First-principles data

Hf4Zr2CN5 (010) surface (space group #12), d_slab = 4.8 Å | r²SCAN | γ_surf 3.12 J/m²
CaYIr (110) surface (space group #216), d_slab = 21.4 Å | HSE (remark: doubtful: it includes the strain energy of another functional's geometry) | γ_surf 0.86 J/m²
Ta3V3Rh2 (10-10) surface (space group #155), d_slab = 4.0 Å | GGA-PBEsol | γ_surf 3.01 J/m²
Ag5Al6 (100) surface (space group #12), d_slab = 9.3 Å | EAM (force field) | γ_surf 1.02 J/m²
Mg3SSe2 (100) surface (space group #71), d_slab = 7.6 Å | GGA-PBEsol | γ_surf 0.81 J/m²
CeCoSb2 (101) surface (space group #129), d_slab = 11.8 Å | GGA-PBEsol | γ_surf 0.95 J/m²
Y2InP (11-20) surface (space group #166), d_slab = 5.8 Å | SevenNet-0 (machine-learned potential) | γ_surf 0.99 J/m²
Sc2IrAg (space group Fm-3m), (110) surface, 4.6 Å film | HSE (remark: doubtful: it includes the strain energy of another functional's geometry) | γ_surf 1.26 J/m²